First-principles data

compound	symmetry	system	method	result	measured
Cd2ZnCl6	-	sheet	r²SCAN+D3(BJ)	ionization potential (IP) 8.12 eV	-
GeSb2Se4	R-3m	-	GGA-PBEsol	density of electronic states g(E) within roughly 0.2 eV on either side of the Fermi level 0.321 states/eV per atom	-
Hf3GeO8	Pmm2	-	GGA-PBEsol	conduction-band effective mass 0.45 m0	-
rhombohedral KO3I	-	-	GGA-PBEsol	average electronic part of the relative permittivity 3.546; zero-frequency electronic refractive index (directional average) 1.883; Δn (ne − no) -0.134	KO3I (monoclinic): refractive index = 1.828 (single crystal, at 589 nm, middle principal value)